- ZnO (space group P42/mnm), (100) surface, 8.3 Å film: WC electron affinity χ 4.47 eV; vs expt.: ZnO (P63mc): electron affinity 4.5 eV
- GaAlN2 (space group P3m1), (11-20) surface, 4.7 Å film: HSE06@PBE electron affinity χ 3.47 eV